{"compound": "ordered InP₀.₂₅As₀.₇₅(100) surface", "space_group": "#31", "system": "10.7 Å thick", "method": "PBEsol+D3", "ionization energy [eV]": 4.9}
{"compound": "Ge₂SnTe₄(110) surface", "space_group": "#12", "system": "15.5 Å thick", "method": "HSE06", "calculated electronic band gap [eV]": 0.0}
{"compound": "Pd4Cu3Ga2", "space_group": "P-3m1", "method": "PET-OMat-S (machine-learned potential)", "G_VRH [GPa]": 39.34, "E_VRH [GPa]": 108.4, "elastic modulus C11 [GPa]": 236.1, "elastic modulus C12 [GPa]": 122.0, "elastic modulus C13 [GPa]": 96.87, "elastic modulus C33 [GPa]": 232.2}
{"compound": "Hf₂AlN MAX phase", "space_group": "#194", "system": "neutral Nᵢ defect, 32-atom simulation cell, with respect to the elemental phases", "method": "PBEsol", "defect formation enthalpy ΔHf [eV]": -0.8}
{"compound": "Np₂Pt₂In", "space_group": "#127", "method": "PBEsol", "magnetic moment [μ_B/atom]": 1.4}
{"compound": "SiSSe", "space_group": "#14", "system": "two-dimensional structure, number of layers: 3", "method": "LAK", "ionization energy [eV]": 6.5}
{"compound": "Sc₃Hf₂ZrN₆(010) surface", "space_group": "#12", "system": "4.8 Å thick", "method": "optB88-vdW", "calculated electronic band gap [eV]": 0.0}
{"compound": "Ti₂RhC", "space_group": "#166", "system": "neutral v(C) defect, 28-atom simulation cell, with respect to the elemental phases", "method": "PET-OMAD-S (machine-learned potential)", "defect formation enthalpy ΔHf [eV]": 2.2}
{"compound": "Fe₅Co", "space_group": "#10", "method": "HSE06", "average volume per atom [Å³/atom]": 12}
{"compound": "MoNiB₂", "space_group": "#11", "method": "MACE-MPA-0 (machine-learned potential)", "B0 [GPa]": 311}
{"compound": "CoPSe", "space_group": "Pbca", "system": "(001) surface, 11.1 Å film", "method": "HSE12", "remark": "doubtful: it includes the strain energy of another functional's geometry", "surface formation energy [J m⁻²]": 0.7}
{"compound": "Hf₃N₂O₃", "space_group": "#8", "system": "P(N) defect (site 1 of 4), substitution level 1/8", "method": "vdW-DF2", "remark": "doubtful: it includes the strain energy of another functional's geometry", "substitution energy E_sub [eV]": 4.2}
{"compound": "wolframite-type scandium tantalate", "space_group": "#13", "method": "LDA", "remark": "doubtful: it includes the strain energy of another functional's geometry", "E_f [eV per atom]": -3.6}
{"compound": "VMnFeGa(110) surface", "space_group": "#216", "system": "8.0 Å thick", "method": "r²SCAN", "remark": "doubtful", "mean nearest-neighbour (NN) spacing [Å]": 2.510, "distance between the top and bottom atomic planes of the slab [Å]": 6.695, "smallest interatomic separation [Å]": 2.408}
{"compound": "Sr₄Ti₄O₁₁", "space_group": "#25", "system": "N(O) defect (site 1 of 5), substitution level 1/22", "method": "PBEsol", "electronic density of states near the Fermi level (within about 0.4 eV) [states/eV per atom]": 0.263, "spin polarization near the Fermi level [%]": 13.02, "net spin magnetic moment per cell [Bohr magnetons]": 2.296, "highest spin moment of any atom [Bohr magnetons]": 0.142}
{"compound": "FeRu₃Zn₁₂", "space_group": "#38", "method": "HSE06", "electronic density of states near the Fermi level (within about 0.4 eV) [states/eV per atom]": 0.146, "spin polarization near the Fermi level [%]": 29.60, "highest spin moment of any atom [Bohr magnetons]": 2.638}
{"compound": "HgP₂(100) surface", "space_group": "#33", "system": "4.9 Å thick", "method": "HSE06+BSE", "lowest direct exciton binding energy [eV]": 0.658, "energy of the first bright exciton [eV]": 1.442}
{"compound": "TaNbWMo(110) surface", "space_group": "#99", "system": "4.5 Å thick", "method": "r²SCAN", "surface formation energy [J m⁻²]": 3.0}
{"compound": "Sn₂AsTe(112̄0) surface", "space_group": "#160", "system": "8.2 Å thick", "method": "r²SCAN", "remark": "doubtful", "work function [eV]": 4.3}
{"compound": "WPt₂(010) surface", "space_group": "#71", "system": "5.9 Å thick", "method": "SevenNet-l3i5 (machine-learned potential)", "surface formation energy [J m⁻²]": 2.4}
{"compound": "In3GaAs3Sb", "space_group": "Pmm2", "system": "neutral In vacancy (next to 3 As and 1 Sb), 32-atom cell", "method": "HSE06", "calculated widest DOS gap near the Fermi level EF [eV]": 0.229, "calculated HOMO-LUMO gap [eV]": 0.000}
{"compound": "IrSnS₄", "space_group": "#12", "system": "two-dimensional structure, layer number N = 1", "method": "r2SCAN+D3(BJ)", "calculated electronic band gap [eV]": 0.0}
{"compound": "Sr2Cu4Ga3Sn", "space_group": "P-4m2", "system": "Pd substituting for Cu (site 3 of 3), 12.5% Pd", "method": "r²SCAN", "a-axis length [Å]": 4.343, "unit-cell edge length c [Å]": 10.43, "average distance from the dopant site to its 5 nearest neighbors [Å]": 2.646, "change in cell volume per atom [%]": 0.598}
{"compound": "NiAu₄Zn₃", "space_group": "#123", "system": "neutral v(Au) defect (next to 6 Au and 8 Zn), 32-atom host supercell", "method": "OFR2", "electronic density of states near the Fermi level (within about 0.4 eV) [states/eV per atom]": 0.464}